Calculations on a Zn antisite on the Ag site (Zn(Ag)) in AgZnGaTe₃ (space group #8) with a hydrogen-like model (on r²SCAN+rVV10's band mass) (remark: a hydrogen-like estimate) yield an EC − ED (DD-RSH-CAM) of 0.01 eV and a DD-RSH-CAM depth of the defect's deepest level from the nearer band edge of 0.01 eV. With the study of a defect in DD-RSH-CAM (with r²SCAN+rVV10's lattice and size correction), we obtain for Ga at the As position (Ga(As)) in In₇AlAs₈ (space group #216) an EC − ED (DD-RSH-CAM) of 0.46 eV, an acceptor charge transition level (CTL) of the defect above EV in DD-RSH-CAM of 0.72 eV and a DD-RSH-CAM depth of the defect's deepest level from the nearer band edge of 0.33 eV. With a hydrogen-like model (on r²SCAN's band mass), we obtain for the In self-interstitial (Inᵢ) in indium monosulfide (space group #139) (remark: a hydrogen-like estimate) an EC − ED (DD-RSH-CAM) of 0.00 eV and a DD-RSH-CAM depth of the defect's deepest level from the nearer band edge of 0.01 eV. With the study of a defect in DD-RSH-CAM (with r²SCAN's lattice and size correction), we obtain for a Cd interstitial (Cdᵢ) in 4H-silicon carbide (space group #186) an EC − ED (DD-RSH-CAM) of 1.23 eV. With a hydrogen-like model (on r²SCAN+rVV10's band mass), we obtain for interstitial Cu in MgHgSn2P4 (space group I-4) (remark: a hydrogen-like estimate) an EC − ED (DD-RSH-CAM) of 0.01 eV and a DD-RSH-CAM depth of the defect's deepest level from the nearer band edge of 0.01 eV. With the study of a defect in DD-RSH-CAM (with r²SCAN's lattice and size correction), we obtain for interstitial Ta in B-Ta2O5 (space group C2/c) an EC − ED (DD-RSH-CAM) of 0.86 eV, an acceptor charge transition level (CTL) of the defect above EV in DD-RSH-CAM of 4.85 eV and a DD-RSH-CAM depth of the defect's deepest level from the nearer band edge of 1.47 eV. With the study of a defect in DD-RSH-CAM (with r²SCAN+rVV10's lattice and size correction), we obtain for a Ni interstitial (Niᵢ) in beta-gallium(II) sulfide (space group #194) an EC − ED (DD-RSH-CAM) of 0.55 eV and a DD-RSH-CAM depth of the defect's deepest level from the nearer band edge of 0.87 eV. Calculations on Ga on C's site in C2S2F4 (space group Pbca) with the study of a defect in DD-RSH-CAM (with r²SCAN+rVV10's lattice and size correction) yield an EC − ED (DD-RSH-CAM) of 5.81 eV, an acceptor charge transition level (CTL) of the defect above EV in DD-RSH-CAM of 2.66 eV and a DD-RSH-CAM depth of the defect's deepest level from the nearer band edge of 2.66 eV. With the study of a defect in DD-RSH-CAM (with r²SCAN+rVV10's lattice and size correction), we obtain for Li at the Zn position (Li(Zn)) in zinc azide (space group #14) an EC − ED (DD-RSH-CAM) of 2.83 eV, an acceptor charge transition level (CTL) of the defect above EV in DD-RSH-CAM of 5.26 eV and a DD-RSH-CAM depth of the defect's deepest level from the nearer band edge of 2.83 eV. With the study of a defect in DD-RSH-CAM (with r²SCAN+rVV10's lattice and size correction), we obtain for a Pd interstitial (Pdᵢ) in InSeS (space group #14) an EC − ED (DD-RSH-CAM) of 1.33 eV. Calculations on an Ag interstitial (Agᵢ) in Cd₂ZnSe₃ (space group #44) with a hydrogen-like model (on r²SCAN+rVV10's band mass) (remark: a hydrogen-like estimate) yield an EC − ED (DD-RSH-CAM) of 0.02 eV and a DD-RSH-CAM depth of the defect's deepest level from the nearer band edge of 0.02 eV. Calculations on Ga at the Si position (Ga(Si)) in forsterite (magnesium orthosilicate) (space group #62) with the study of a defect in DD-RSH-CAM (with r²SCAN's lattice and size correction) yield an EC − ED (DD-RSH-CAM) of 7.45 eV, an acceptor charge transition level (CTL) of the defect above EV in DD-RSH-CAM of 3.20 eV and a DD-RSH-CAM depth of the defect's deepest level from the nearer band edge of 3.20 eV.